Calculated properties

| Crystal | Case | Method | Remark | Result |
|---|---|---|---|---|
| pristine Pt(111) | surface Pt atom (bonded to 9 Pt, and to Cl of the adsorbate; level with the adsorbate-free surface's top heavy atom; one of 6 alike) beside the adsorbed product of the step MoO2Cl* → MoO2* + Cl* (earlier: MoO2Cl2 dissociates at its bond to Cl), surface coverage 0.94 nm⁻² | r2SCAN ΔSCF on r2SCAN+rVV10 geometries | its lab check passed, but had no case like this; the program warned about the relaxation's electronic state; the product may have lower forms | Pt 4f7/2 core-electron binding energy (CEBE) from E<sub>F</sub> on a scale anchored to one measured line 71.02 eV; Pt 4f7/2 CLS relative to the substrate component -0.04 eV; ΔBE_initial(Pt 4f7/2) vs. substrate peak -0.15 eV; final-state relaxation term in BE(Pt 4f7/2) − BE(substrate Pt 4f7/2) 0.11 eV |
| pristine Ir(111) | Pt atom (bonded to 6 C) of intact adsorbed Pt(MeCp)Me3, surface coverage 0.98 nm⁻² | r2SCAN ΔSCF on r2SCAN+rVV10 geometries | its lab check passed, but had no case like this; its calibration, in a metal, may not carry over; a charge-transfer final state, so the main line may lie higher; less sure for a transition metal in a compound | Pt 4f7/2 core-electron binding energy (CEBE) from E<sub>F</sub> on a scale anchored to one measured line 73.31 eV |
| pristine Ru(0001) | Pt atom (bonded to 6 C, and to Ru of the surface) of intact adsorbed Pt(MeCp)Me3, surface coverage 0.99 nm⁻² | PBEsol ΔSCF on r2SCAN+rVV10 geometries | its lab check passed, but had no case like this; partly dissociated, with a bond stretched by over 18%; its calibration, in a metal, may not carry over; at best metastable, as a reacted form is lower; less sure for a transition metal in a compound | Pt 4f7/2 core-electron binding energy (CEBE) from E<sub>F</sub> on a scale anchored to one measured line 72.77 eV |
| gaseous (1,5-cyclooctadiene)dimethylplatinum (PtMe2(cod)) | Pt atom (bonded to 6 C), free molecule | HSE06 ΔSCF on r2SCAN+rVV10 geometries | its lab check passed, but lacked some of these elements; its calibration, in a metal, may not carry over; less sure for a transition metal in a compound | Pt 4f7/2 XPS binding energy on the vacuum scale with single-line experimental calibration 78.09 eV |
| CoSi<sub>2</sub>(111) without adsorbates, its outer trilayer consisting of one Co plane between two Si planes | Pt atom (bonded to 8 C) of intact adsorbed Pt(MeCp)Me3, surface coverage 0.91 nm⁻² | PBEsol ΔSCF on r2SCAN+rVV10 geometries | its lab check passed, but had no case like this; its calibration, in a metal, may not carry over; a charge-transfer final state, so the main line may lie higher; less sure for a transition metal in a compound | Pt 4f7/2 core-electron binding energy (CEBE) from E<sub>F</sub> on a scale anchored to one measured line 73.25 eV |
| pristine W(110) | Pt atom (in C8H13Pt; bonded to 4 C, and to 4 W of the surface) of reacted Pt(MeCp)Me3 (split into C8H13Pt (on W) and CH3 (on W)), surface coverage 0.88 nm⁻² | RPBE ΔSCF on r2SCAN+rVV10 geometries | its lab check passed, but had no case like this; its calibration, in a metal, may not carry over; other products may be lower; less sure for a transition metal in a compound | Pt 4f7/2 core-electron binding energy (CEBE) from E<sub>F</sub> on a scale anchored to one measured line 72.45 eV |
| gaseous trimethyl(methylcyclopentadienyl)platinum (Pt(MeCp)Me3) | Pt atom (bonded to 8 C), free molecule | PBEsol ΔSCF on r2SCAN+rVV10 geometries | its lab check passed, but lacked some of these elements; its calibration, in a metal, may not carry over; less sure for a transition metal in a compound | Pt 4f7/2 XPS binding energy on the vacuum scale with single-line experimental calibration 78.70 eV |